Calculated properties

* MgLaCu2 (Fm-3m), +3.6% (111) biaxial strain: DFT (PBEsol) electronic density of states near the Fermi level (within about 0.2 eV) 0.738 states/eV per atom, Fermi-surface average of v_F 4.082 10⁵ m/s, average in-plane stress (tensile positive) 3.037 GPa
* HfNb2TaN4 (P3m1), on the lattice of HfNb2VN4: WC electronic density of states near the Fermi level (within about 0.2 eV) 0.182 states/eV per atom
* Si5CGe4 (R3m), -2% uniaxial strain along [0001]: HSE06 hybrid DFT electronic density of states near the Fermi level (within about 0.2 eV) 0.034 states/eV per atom, energy difference ΔE with respect to the unstrained lattice 5.109 meV atom⁻¹, axial stress under uniaxial loading (tensile positive) -4.295 GPa
* Ti3Sn (Pm-3m), +1.6% (001) biaxial strain: r2SCAN meta-GGA electronic density of states near the Fermi level (within about 0.2 eV) 1.259 states/eV per atom, Fermi-surface average of v_F 2.074 10⁵ m/s, energy difference ΔE with respect to the unstrained lattice 2.523 meV atom⁻¹, average in-plane stress (tensile positive) 1.115 GPa
* LaTiPd2 (P4/mmm): BEEF-vdW electronic density of states near the Fermi level (within about 0.2 eV) 1.070 states/eV per atom, Fermi-surface average of v_F 3.147 10⁵ m/s
* MoTaSe4 (P-6m2): BEEF-vdW electronic density of states near the Fermi level (within about 0.2 eV) 0.439 states/eV per atom, isotropic shear modulus μ (Hill approximation) 17.68 GPa, modulus of elasticity (Hill average) 43.72 GPa, elastic tensor component C11 143.1 GPa, elastic tensor component C12 42.54 GPa, elastic tensor component C13 1.18 GPa
* CSi2 (C2/m): r2SCAN meta-GGA electronic density of states near the Fermi level (within about 0.2 eV) 0.137 states/eV per atom
* In3AlNSb3 (Amm2), shear strain of +3% between the [010] and [001] directions: DFT-LDA electronic density of states near the Fermi level (within about 0.2 eV) 0.245 states/eV per atom, energy difference ΔE with respect to the unstrained lattice 1.783 meV atom⁻¹, shear component of the stress tensor 0.721 GPa
* RhAl3 (Cmcm): r2SCAN meta-GGA electronic density of states near the Fermi level (within about 0.2 eV) 0.240 states/eV per atom, relative energy E_rel (reference: P63/mmc structure) 16.53 meV atom⁻¹
* Re3Si (Pm-3n): DFT-LDA electronic density of states near the Fermi level (within about 0.2 eV) 0.938 states/eV per atom
* TaTi2Al4 (I4/mmm): r2SCAN+rVV10 electronic density of states near the Fermi level (within about 0.2 eV) 0.522 states/eV per atom
* BaMgZnGa2 (I-4m2), +2% uniaxial strain parallel to [110]: HSE06 hybrid DFT electronic density of states near the Fermi level (within about 0.2 eV) 0.391 states/eV per atom, energy difference ΔE with respect to the unstrained lattice 1.669 meV atom⁻¹, axial stress under uniaxial loading (tensile positive) 1.127 GPa
* MgIrGa (I4mm): r2SCAN meta-GGA electronic density of states near the Fermi level (within about 0.2 eV) 0.359 states/eV per atom, Fermi-surface average of v_F 3.372 10⁵ m/s
* ScPdCuSn (F-43m): HSE06 hybrid DFT electronic density of states near the Fermi level (within about 0.2 eV) 0.256 states/eV per atom, Fermi-surface average of v_F 6.570 10⁵ m/s, isotropic shear modulus μ (Hill approximation) 35.11 GPa, modulus of elasticity (Hill average) 95.94 GPa, elastic tensor component C11 135.6 GPa, elastic tensor component C12 111.8 GPa
* Y2RuSi (P4/mmm), fixed Y2RuAl cell: r2SCAN meta-GGA electronic density of states near the Fermi level (within about 0.2 eV) 0.457 states/eV per atom, Fermi-surface average of v_F 5.750 10⁵ m/s, Drude plasma energy ħω_p averaged over directions 4.807 eV, Drude ħω_p (ab-plane component) 4.457 eV, Drude plasma energy ħω_p along the c axis 5.441 eV, direction-averaged ρλ 14.33 10⁻¹⁶ Ω m²
* Al2In2N2PAs (Pmm2), -1% (100) biaxial strain: TM electronic density of states near the Fermi level (within about 0.2 eV) 0.245 states/eV per atom, energy difference ΔE with respect to the unstrained lattice 1.518 meV atom⁻¹, average in-plane stress (tensile positive) -1.306 GPa
* Mo5Pt (Cmmm): HSE06 hybrid DFT electronic density of states near the Fermi level (within about 0.2 eV) 0.722 states/eV per atom
* LaYMn2Co2P4 (C222): DFT (PBEsol) electronic density of states near the Fermi level (within about 0.2 eV) 0.457 states/eV per atom, isotropic shear modulus μ (Hill approximation) 95.88 GPa, modulus of elasticity (Hill average) 233.6 GPa, ν_H 0.218, longitudinal wave velocity of the polycrystalline aggregate 6.313 km/s, polycrystalline shear wave velocity 3.790 km/s
* WRu2Ni (P4/mmm), +2% strain along the [001] axis, no transverse cell relaxation: WC electronic density of states near the Fermi level (within about 0.2 eV) 0.640 states/eV per atom, Fermi-surface average of v_F 4.296 10⁵ m/s
* C15 NbCr2 (Fd-3m), +1.6% uniaxial strain parallel to [001]: MS-B86bl electronic density of states near the Fermi level (within about 0.2 eV) 1.063 states/eV per atom, energy difference ΔE with respect to the unstrained lattice 0.985 meV atom⁻¹, axial stress under uniaxial loading (tensile positive) 1.713 GPa
* TaV2N3 (R32): r2SCAN+SOC electronic density of states near the Fermi level (within about 0.2 eV) 0.071 states/eV per atom
* CaAg2In (Fm-3m), pressurized to 4.5 GPa: rSCAN electronic density of states near the Fermi level (within about 0.2 eV) 0.406 states/eV per atom, Fermi-surface average of v_F 8.301 10⁵ m/s
* PtSeTe (C2/m), shear strain of +2.25% between the [010] and [001] directions: vdW-DF3-opt1 electronic density of states near the Fermi level (within about 0.2 eV) 0.383 states/eV per atom
* zinc-blende CoN, pressurized to 3 GPa: HISS electronic density of states near the Fermi level (within about 0.2 eV) 0.605 states/eV per atom, Fermi-surface average of v_F 5.741 10⁵ m/s